Task: estimate the MACE-MPA-0 (machine-learned potential) result for rhombohedral AgIr2LiO6 (R3, rhombohedral) (under uniaxial strain of +2% in the [11-20] direction).
Answer: E(ε) − E(0) 1.812 meV atom⁻¹ and stress along the uniaxial loading direction (positive for tension) 2.684 GPa

Task: estimate the SevenNet-0 (machine-learned potential) result for tetragonal Mn3Pt (P-4m2, tetragonal) (under uniaxial strain of -0.8% in the [100] direction) (remark: doubtful).
Answer: E(ε) − E(0) 0.218 meV atom⁻¹ and stress along the uniaxial loading direction (positive for tension) -0.669 GPa

Task: estimate the MACE-MPA-0 (machine-learned potential) result for rhombohedral RbSe2Yb (R-3m, rhombohedral) (+0.5% (0001) biaxial strain) (remark: doubtful: it relaxed to a cell whose proportions differ from the given one's by over 8%).
Answer: E(ε) − E(0) 0.186 meV atom⁻¹ and mean in-plane stress σ_∥ (positive = tensile) 0.186 GPa

Task: estimate the r²SCAN result for monoclinic Al4Ga2N3P3 (Cm, monoclinic) (under biaxial strain of +2% in the (100) plane, other dimensions fixed).
Answer: E(ε) − E(0) 11.04 meV atom⁻¹ and mean in-plane stress σ_∥ (positive = tensile) 5.718 GPa

Q: What does CHGNet 0.3.0 (machine-learned potential) give for ruthenium (Ru) (-0.8% (0001) biaxial strain)?
A: The E(ε) − E(0) is 1.694 meV atom⁻¹ and the mean in-plane stress σ_∥ (positive = tensile) is -2.419 GPa.

Q: What does r2SCAN+rVV10 give for rhombohedral GeS10Sb6 (R-3m, rhombohedral) (+1.5% (0001) biaxial strain)?
A: The E(ε) − E(0) is 3.746 meV atom⁻¹ and the mean in-plane stress σ_∥ (positive = tensile) is 1.697 GPa.

Task: estimate the PET-OMat-S (machine-learned potential) result for orthorhombic Cr4HfTi (Pmma, orthorhombic) (under uniaxial strain of -3% in the [100] direction).
Answer: E(ε) − E(0) 7.236 meV atom⁻¹ and stress along the uniaxial loading direction (positive for tension) -5.588 GPa

Task: estimate the TM result for L12 Pd3Sn (under biaxial strain of -3% in the (001) plane, other dimensions fixed).
Answer: E(ε) − E(0) 40.36 meV atom⁻¹ and mean in-plane stress σ_∥ (positive = tensile) -14.21 GPa

Task: estimate the PBEsol result for Pb3GeO8 (P2) (-3% biaxial strain in the (001) plane).
Answer: E(ε) − E(0) 16.96 meV atom⁻¹ and mean in-plane stress σ_∥ (positive = tensile) -7.222 GPa

Task: estimate the PBEsol result for monoclinic Al2As2Ga3N3 (C2, monoclinic) (+1.5% (001) biaxial strain).
Answer: E(ε) − E(0) 4.251 meV atom⁻¹ and mean in-plane stress σ_∥ (positive = tensile) 3.100 GPa

Task: estimate the PBEsol result for monoclinic scandium oxyfluoride (P21/c, monoclinic) (+1% (001) biaxial strain).
Answer: E(ε) − E(0) 1.916 meV atom⁻¹ and mean in-plane stress σ_∥ (positive = tensile) 2.763 GPa

Task: estimate the PET-OMat-S (machine-learned potential) result for β-NaFeO2-type magnesium silicon nitride (under uniaxial strain of +1.6% in the [001] direction).
Answer: E(ε) − E(0) 2.406 meV atom⁻¹ and stress along the uniaxial loading direction (positive for tension) 4.558 GPa